OH-terminated amorphous HfO₂ (6.7 OH nm⁻²), reaction O-H* + SiMe2(NMe2)2 → O-SiMe2(NMe2)* + HNMe2 (SiMe2(NMe2)2 = bis(dimethylamino)dimethylsilane), 1.19 nm² cell by rev-vdW-DF2//r²SCAN+rVV10 (remark: not checked against measurements; one patch of a glass that a learned potential made) → reaction energy (from the separated reactants to the adsorbed products) -1.19 eV
ZnO, Hᵢ-Cu(Zn), charge +1, spin 1/2, about Cs symmetry, nucleus: O with 4 Zn at 1.97 to 1.98 Å, 5.14 Å from the atom with the most spin by HSE06 hybrid DFT → principal ¹⁷O hyperfine value (smallest in size) -0.71 MHz, principal ¹⁷O hyperfine value (middle in size) -0.72 MHz, principal ¹⁷O hyperfine value (largest in size) -3.11 MHz, core-polarization part of the isotropic ¹⁷O hyperfine coupling 0.60 MHz